Calculated properties

Crystal, Space group, System, Functional, Formation energy E_f [eV]
orthorhombic Ca-Pt-Zn compound Ca3PtZn2, Pnma, "neutral vacant Pt site, Pt-rich", r²SCAN, 2.6
RbBiS2, R-3m, "neutral S vacancy, S-rich", r2SCAN+rVV10, 2.5
Cd2Zn2TeSe3, C2, "neutral Zn vacancy, Zn-rich", r2SCAN+rVV10, 3.3
MgNiSiO4, Pnma, "neutral Ni vacancy, Ni-rich", r2SCAN+U, 4.8